{"formula": "a-In-W-O (In:W = 5:1) containing an H_i defect", "case": "site average", "xc": "DD-PBE0", "remark": "a learned potential made the glass; leaves out levels buried in the valence band, so may be too shallow", "ε_occ(H) − E_CBM, q = -1 [eV]": -3.26}